Simulation summary

compound & space group & theory & result \\
\hline
MgAuF5 & P-1 & r2SCAN meta-GGA & mass density 5.50 g/cm^3; decomposition energy ΔEd (compound minus competing phases) 17 meV/atom; cohesive energy 3.67 eV/atom \\
Ti8C5 & R-3m & r2SCAN meta-GGA & mass density 4.58 g/cm^3; decomposition energy ΔEd (compound minus competing phases) 21 meV/atom; cohesive energy 6.66 eV/atom; density of states at the Fermi level 0.34 per eV per atom \\
Ti5ZrMg4O16 & P1 & r2SCAN meta-GGA & mass density 3.88 g/cm^3; decomposition energy ΔEd (compound minus competing phases) 79 meV/atom; cohesive energy 6.36 eV/atom \\
Ni4Ca3Ge4 & Immm & r2SCAN meta-GGA & mass density 5.76 g/cm^3; decomposition energy ΔEd (compound minus competing phases) 105 meV/atom; cohesive energy 4.14 eV/atom; density of states at the Fermi level 0.58 per eV per atom \\
ScDySb & P4/nmm & r2SCAN meta-GGA & mass density 7.14 g/cm^3; decomposition energy ΔEd (compound minus competing phases) -64 meV/atom; density of states at the Fermi level 0.63 per eV per atom \\
Ta4Sr3O12 & Im-3m & r2SCAN meta-GGA & mass density 7.67 g/cm^3; decomposition energy ΔEd (compound minus competing phases) 26 meV/atom; cohesive energy 6.98 eV/atom; density of states at the Fermi level 0.18 per eV per atom \\
Ni3Ta2 & P4/nmm & r2SCAN meta-GGA & mass density 13.29 g/cm^3; decomposition energy ΔEd (compound minus competing phases) 23 meV/atom; cohesive energy 6.26 eV/atom; density of states at the Fermi level 0.43 per eV per atom \\
V8ScGd7F48 & Fm-3m & r2SCAN+U & mass density 3.62 g/cm^3; decomposition energy ΔEd (compound minus competing phases) 67 meV/atom \\
Mn4Tb3CaO12 & Pm & r2SCAN meta-GGA & mass density 7.02 g/cm^3; density of states at the Fermi level 0.112 per eV per atom \\
dolomite-type SrSnB2O6 & - & r2SCAN meta-GGA & mass density 4.51 g/cm^3; decomposition energy ΔEd (compound minus competing phases) -22 meV/atom; cohesive energy 6.04 eV/atom \\
FeMnSi & P3m1 & r2SCAN meta-GGA & mass density 7.22 g/cm^3; decomposition energy ΔEd (compound minus competing phases) 135 meV/atom; cohesive energy 4.40 eV/atom; density of states at the Fermi level 0.32 per eV per atom \\
AlY2S & Cmcm & r2SCAN meta-GGA & mass density 4.26 g/cm^3; decomposition energy ΔEd (compound minus competing phases) 2 meV/atom; cohesive energy 5.08 eV/atom; density of states at the Fermi level 0.51 per eV per atom \\